According to CCSD(T)//ωB97X-D3(BJ), the gas-phase ion-pair formation e⁻ + TaEtCl2 → TaCl2⁻ + C2H5⁺ + e⁻ (remark: not checked against measurements; a ground state's spin is unsure) has a thermochemical threshold at 0 K of 9.29 eV.
At the ωB97M-V//ωB97X-D3(BJ) level, the gas-phase ion-pair formation e⁻ + RuH2Cl → RuH2⁺ (rearranged) + Cl⁻ + e⁻ (remark: not checked against measurements; a species has a lower, rearranged form) shows a thermochemical threshold at 0 K of 7.13 eV.